Q: What does DFT (r2SCAN) give for (Y, Mo):ZrO2, antipolar orthorhombic Pbca, Y/(all cations) = 6.25%, Mo/(all cations) = 3.12% (stress-free, one quasi-random Zr29Y2MoO64 cell) (remark: not checked against measurements)?
A: The smallest of the three pseudocubic lattice parameters is 5.058 angstrom, the pseudocubic lattice parameter b_pc, with a_pc ≤ b_pc ≤ c_pc is 5.110 angstrom and the longest pseudocubic lattice constant is 5.276 angstrom.